A complex of a substitutional Al dopant and a Li interstitial defect in Si (charge 0, C3v symmetry, local vibrational mode: the only one, shared by the defect's Al and Li) was studied in DFT (r2SCAN), where its wave number within the harmonic approximation equals 532 cm⁻¹, its harmonic mode frequency ω (64-site supercell, Brillouin zone sampled at one point) equals 544 cm⁻¹, its vibrational frequency in the harmonic approximation with lithium-6 rather than lithium-7 in the defect centre equals 542 cm⁻¹ and its wavenumber ν̃ in the harmonic approximation (Si-30 replacing one Si-28 atom 2.37 Å away from the defect's Al) equals 529 cm⁻¹.
Within optB88-vdW//rev-vdW-DF2, H–I bond scission in adsorbed HI to give adatoms on oxygen-precovered Ru(0001) (11.8 O atoms/nm²) (slab area 1.02 × 10⁻¹⁴ cm² per cell) (remark: the same calculation in rev-vdW-DF2 missed its lab check on clean surfaces' barriers; the clean surface's value is doubtful; the saddle is mainly another motion than the bond's breaking) is found to have a change in apparent activation energy relative to the clean surface, both measured from the gas phase of 0.42 eV.
a single chlorine atom adsorbed on a suspended GaTe monolayer was studied in r²SCAN+rVV10 (remark: such values missed their lab check), where its (+1/0) defect level above the top of the valence band equals 0.36 eV, its (+1/0) defect level below the bottom of the conduction band equals 1.49 eV, its ε(+1/0) − E_vac equals -5.18 eV, its (0/−1) defect level above the top of the valence band equals 0.82 eV, its (0/−1) defect level below the bottom of the conduction band equals 1.03 eV and its ε(0/-1) − E_vac equals -4.72 eV.
the reaction AlH3(N(CH3)3)* → AlH2(N(CH3)3)* + H* on Al-terminated RuAl(100) precovered with 2.5 Me-amd per nm² (1.61 nm² cell, Me-amd: N,N'-dimethylacetamidinate) was studied in harmonic transition-state theory on optB88-vdW//rev-vdW-DF2 (remark: the same calculation in rev-vdW-DF2 missed its lab check on clean surfaces' barriers; any barrier to entering the layer is left out; may be too fast, as any rise to the separated fragments isn't counted), where its log10 of the probability of reaction per impinging gas molecule at 300 °C, provided the layer does not block it equals 0.0.
Within r²SCAN+rVV10, an N atom (bonded to N, and to N of the surface) of intact adsorbed N2O on bare (10-10) face of AlN (surface coverage 1.08 nm⁻²) is found to have a r(N-N) of 1.25 angstrom, an adsorbate–surface N–N bond length of 1.44 angstrom and a height along the surface normal, measured from the adsorbate-free slab's topmost heavy atom of 1.2 angstrom.
the reaction FeH(CO)3(g) + e⁻ → Fe(CO)3⁺(g) + H⁻(g) + e⁻ was studied in CCSD(T)//ωB97X-D3(BJ) (remark: not checked against measurements; a large triples correction), where its reaction threshold energy from thermochemistry at 0 K equals 9.15 eV.
A complex of a C atom occupying an O lattice site and an Y atom occupying a Zr lattice site in monoclinic ZrO2 in P2_1/c (charge +2, spin 1/2, on the O site with 3 Zr at a mean 2.09 Å, about C1 symmetry, nucleus: O with 1 C at 1.37 Å, 1 Zr at 2.15 Å and 1 Y at 2.30 Å, 1.37 Å from the atom with the most spin) was studied in hybrid DFT (HSE06), where its isotropic hyperfine interaction with the oxygen-17 nucleus equals -13.3 MHz, its A_dip(¹⁷O) (A∥ = A_iso + 2A_dip) equals -21.0 MHz, its e²qQ/h for ¹⁷O equals -7.53 MHz, its quadrupole asymmetry parameter equals 0.49, its Voronoi spin population of the atom equals 0.120 electrons and its site-projected net spin of s character (PAW sphere) equals 0.002 electrons.
the aqueous-phase reaction SiF3-SiF3 + HF2⁻ (Si–Si cleavage, Si cluster model) (3 added explicit waters, c(etchant) = 1 mol/L, along the associative path) was studied in LC-ωPBE-D3(BJ)/SMD//B3LYP-D4 (remark: this method missed its lab check), where its Gibbs free energy of association of the separated reactants into the reactant complex at 25 °C equals -14.3 kJ/mol, its relative free energy ΔG of the adduct IM1 at 25 °C (separated reactants taken as zero) equals -50.1 kJ/mol, its Gibbs free energy change from the free reactants to the second transition state (formation of the Si–F bond and 2 hydrogen transfers) at 25 °C equals -49.7 kJ/mol, its Gibbs energy ΔG of the 2nd intermediate (addition complex) relative to the infinitely separated reactants at 25 °C equals -70.1 kJ/mol, its Gibbs energy of the third transition state relative to the separated reactants, Si-Si breaks, 25 °C equals -12.6 kJ/mol and its ΔG(isolated reactants → IM3) at 25 °C (bond broken and new group on the center in IM3) equals -31.0 kJ/mol.
A C atom (bonded to 3 H and N; one of 8 alike) of intact adsorbed Zr(NMe2)4 on bare (100) face of TiN (surface coverage 0.86 nm⁻²) was studied in RPBE ΔSCF on r²SCAN+rVV10 geometries (remark: not checked against measurements; the hole is probably overscreened in this small cell), where its core-level C 1s binding-energy shift (relative to C bonded to 3 H and N in gaseous Zr(NMe2)4, a mean over 8 such atoms, after adding the adsorbate-free surface's work function) equals -1.65 eV.
Zn at the Σ5 (310)[001] symmetric tilt grain boundary in fcc Rh (1.09 solute atoms per nm²) was studied in DFT (PBEsol) (remark: the same calculation in r2SCAN missed its lab check), where its segregation energy at the most stable site, relative to the most stable site in bulk Rh (negative = bound) equals -0.20 eV.
the reactant complex of the gas-phase ligand exchange Cu(acac)2 + SiH2I2 → Cu(acac)I + SiH2IOC(CH3)(CHC(CH3)(O)) (doublet; acac: acetylacetonate) was studied in PBE0-D3(BJ)//ωB97X-D3(BJ) (remark: not checked against measurements), where its enthalpy change from the free reactants at 298 K equals -27.2 kJ/mol.
Within r²SCAN+rVV10, a Si dangling bond (backed by one Ge, one O and one Si) near the interface of SiO2 on Si0.5Ge0.5(001) strained to Si (0.7 Å into the Si0.5Ge0.5 from interface 2, total charge 0, reaction: Si-H + H′2 → Si-H′ + HH′) (remark: one path at one site in one model; the products have a lower arrangement; the same calculation in HSE06 missed its lab check) is found to have an energy of the reaction end point, taking the isolated charge-neutral passivated site plus H2(g) as zero of 0.76 eV.